Pca2₁ ZrO2 with Ga on 3.12% and V on 3.12% of the cation sites, stress-free, one quasi-random Zr30GaVO64 cell by r2SCAN+rVV10 → effective coordination number of Ga 5.0, mean bond length of Ga 1.990 Å, effective coordination number of Zr 6.5, mean bond length of Zr 2.137 Å, effective coordination number of V 4.8, mean bond length of V 1.841 Å
(Ca, Hf) co-doped layered hexagonal GaN with 16.7% Ca and 16.7% Hf on the cation sites, layers held flat, clamped to the wurtzite phase's (0001) plane at +2% biaxial strain, one quasi-random Ga32Ca8Hf8N48 cell by r2SCAN+rVV10 → effective coordination number of Ga 3.4, mean bond length of Ga 1.929 Å, effective coordination number of Ca 4.5, mean bond length of Ca 2.262 Å, effective coordination number of Hf 4.3, mean bond length of Hf 2.072 Å